Computed values

r2SCAN meta-GGA run on PdNiCo4Zr4 (Pmmn, #59), superlattice with a 2 + 2 repeat finished: density ρ = 8.248 g/cm3, mean NN distance = 2.412 angstrom, unit-cell edge length a = 4.070 angstrom, cell parameter along the b axis = 5.137 angstrom, c-axis lattice parameter = 14.75 angstrom, average distance between Ni and its 4 nearest neighbours = 2.493 angstrom
revTPSS run on AlGa2BP3Sb (P3m1, #156), superlattice with a 2 + 2 repeat finished: density of states within about 0.4 eV of the Fermi energy = 0.167 states/eV per atom